First-principles data

r2SCAN+rVV10 gives NH₂ adsorbate on θ-TaN(0001) with 100% NH occupancy of the next N layer sites (coverage 1.12 per nm², intact) (remark: the program warned about an electronic state; an idealized termination; at best metastable, as a reacted form is lower in r2SCAN+rVV10; a bond of the surface opens) a shortest bond from adsorbate N to surface N of 1.42 Å, a shortest N-H···N hydrogen bond length, from surface H to acceptor N of 2.03 Å and a largest change in N-H bond length on adsorption of -0.006 Å.